{"compound": "silicon (Si)", "system": "defect pair of fluorine at an interstitial site and substitutional carbon (Fᵢ–C_Si), charge 0, spin 1/2, about Cs symmetry, nucleus: Si with 1 F at 1.75 Å and 3 Si at 2.33 Å, 3.54 Å from the atom with the most spin", "method": "HSE06 hybrid DFT", "remark": "this charge is never the stable one; probably depends on the cell's size", "spin density integrated over the atom's Voronoi cell [electrons]": 0.009, "site-projected net spin of s character (PAW sphere) [electrons]": 0.002, "p-orbital spin population in the atom's PAW sphere [electrons]": 0.003}